Simulation summary

DFT-r2SCAN predicts that Ir4Ni [R-3m] (-3% biaxial strain in the (0001) plane, other dimensions held) has a mean nearest-neighbour distance of 2.568 Å, a shortest Ir nearest-neighbour distance of 2.535 Å and a maximum first-shell bond length around iridium of 2.698 Å. DFT-r2SCAN gives BaCu2As2 [P4/nmm] (+2.4% shear strain between [001] and [100]) a mean nearest-neighbour distance of 2.668 Å, a shortest Cu nearest-neighbour distance of 2.492 Å and a maximum first-shell bond length around copper of 2.593 Å. DFT-r2SCAN gives V2W [I4/mmm] (on the lattice of Ta2W) a mean nearest-neighbour distance of 2.780 Å and a mean V-site bond distance (CN = 14) of 3.012 Å. DFT-r2SCAN predicts that tetragonal BeS₂Zn [P-4m2, No. 115] (+3% axial strain along [001] at fixed cross-section) has a mean nearest-neighbour distance of 2.206 Å, a shortest Be nearest-neighbour distance of 2.164 Å and a maximum first-shell bond length around beryllium of 2.164 Å.